Simulation summary

FePd<sub>3</sub>Ni<sub>4</sub> (I4/mmm, no. 139) by v2-sregTM -> net magnetization 0.84 μB/atom
CuIn<sub>2</sub>S<sub>4</sub> (P6<sub>3</sub>mc, no. 186) by vdW-DF -> net magnetization 0.00 μB/atom